Calculated properties

In3Ga3Al4P6As4 (Cm) by r2SCAN → formation energy -0.51 eV per atom
Zr2MnCu (Immm) by LDA (remark: doubtful: it includes the strain energy of another functional's geometry) → formation energy -0.09 eV per atom
FeIr4In3 (P4/mmm) by MACE-MPA-0 (machine-learned potential) → formation energy 0.01 eV per atom
Ag2HgSiSe4 (Pmn21) by r2SCAN → formation energy -0.32 eV per atom
Ti2Mo5 (I4/mmm) by SevenNet-l3i5 (machine-learned potential) → formation energy -0.18 eV per atom
AgHg2AlS4 (I-42m) by PET-OMat-S (machine-learned potential) → formation energy -0.44 eV per atom
ScMnRh2 (P4/mmm) by PET-OMat-S (machine-learned potential) → formation energy -0.63 eV per atom
β1-Ni3Si by rev-vdW-DF2 → formation energy -0.46 eV per atom [experiment: formation enthalpy = -0.385 eV/atom (β', cubic)]